DFT-PBEsol gives a Sn_Si center in SiAl7 [P4/mmm] (substitution level 1/8) a lattice parameter along the a axis of 5.688 Å, a unit-cell parameter c of 3.978 Å, an average distance from the impurity site to the 12 nearest atoms of 2.915 Å and a relative change in volume per atom of 1.331 %.

rev-vdW-DF2 gives WSTe [P-6m2] a lattice parameter along the a axis of 3.339 Å and a unit-cell parameter c of 13.30 Å.

PET-OMat-S (machine-learned potential) predicts that FeCoNiAl(110) [P4mm] (t_film = 4.1 Å) has an E_surf of 1.79 J/m².

PBE+D3 predicts that rock-salt calcium monoselenide(001) [Fm-3m] (t_film = 8.8 Å) has an E_vac − E_VBM of 4.88 eV.

DFT-PBEsol predicts that a neutral Bi vacancy in BiInH6 [P4/mmm] (32-atom cell, from the pure elements) has an E_f of 1.33 eV.

MACE-MPA-0+D3(BJ) (machine-learned potential) predicts that TiGeSi2N4O2 [P1] has a shear modulus (VRH average) of 47.20 GPa, a VRH Young's modulus of 110.4 GPa, a Γ-point frequency of the computational cell's topmost phonon branch of 867.2 cm^-1, a mixing energy relative to GeSiN2O and TiSiN2O in the Cc structure of 24.98 meV per atom, a polycrystalline Poisson's ratio ν (Hill average) of 0.170 and a polycrystalline longitudinal sound velocity of 5.952 km/s.

DFT-PBEsol gives CSi7(010) [Cm] (t_film = 9.1 Å) an E_surf of 1.26 J/m².

DFT-r2SCAN predicts that TiCoBi(110) [F-43m] (t_film = 8.4 Å) has a computed band gap of 0.39 eV.

DFT-PBEsol predicts that Zr2CSi(010) [Pmc21] (t_film = 5.0 Å) has an E_vac − EF of 4.10 eV.

PBE+D3(BJ) predicts that HfZrS4 [P2/m] has an atomic volume of 21.7 A^3/atom.

DFT-PBEsol predicts that MgHf2O5(001) [Cmcm] (t_film = 15.5 Å) has an E_vac − E_VBM of 5.44 eV.

MACE-MPA-0 (machine-learned potential) gives TlAg3 [Fm-3m] a Γ-point frequency of the computational cell's topmost phonon branch of 105.1 cm^-1.